Computed values

Crystal; Symmetry; Case; Functional; Result
ilmenite-type ZnSnO₃; -; -0.5% uniaxial strain along [0001]; GGA-PBEsol; m_e* 0.19 m_0
MgCu₂WN₄; I-42m; +3% uniaxial strain along [100], other dimensions held; BLYP; N(E) within ~0.2 eV of E_F 0.701 states/eV per atom
CdBiAsO₅; P-1; +3% biaxial strain in the (001) plane; r2SCAN meta-GGA; "lattice parameter a 5.658 Å; cell parameter along the b axis 7.201 Å; cell parameter along the c axis 7.000 Å; calculated density 6.504 g/cm3; mean nearest-neighbour distance 1.872 Å; minimum first-shell distance around O 1.690 Å"
RuIrNi₄Al₂C; P4/mmm; -; r2SCAN meta-GGA; computed E_g 0.00 eV
CsBe4As3; P4/mmm; +3% uniaxial strain along [001]; mBEEF; atomic volume 19.4 Å^3/atom
Y₃CuSe₆; P-1; -; r2SCAN meta-GGA; Debye temperature from elastic constants 234.2 K
SbSe₂; C2/m; +3% biaxial strain in the (001) plane; HSE06+D3; computed E_g 1.39 eV
Sn₆S₂SeTe₃; Pmmm; on the lattice of Pb6S2SeTe3; GGA-PBEsol; computed E_g 0.00 eV
In2GeS4; I-4m2; at 8 GPa; r2SCAN meta-GGA; computed E_g 0.00 eV
La₃FeO₆; Cmc2₁; -; HSE06 hybrid DFT; "largest atomic spin magnetic moment 4.043 Bohr magnetons; median optical excitation energy 10.70 eV"
Mo₄Ru₆CoNi; Cm; +1.5% uniaxial strain along [001], other dimensions held; PET-OMAD-S (machine-learned potential); "total energy per atom referenced to zero strain 3.669 meV/atom; applied uniaxial stress (σ > 0 for tension) 5.806 GPa"
Ti₄Se₆TeS; P1; on the lattice of Mo4Se6TeS; HSE06+D3(BJ); N(E) within ~0.4 eV of E_F 0.160 states/eV per atom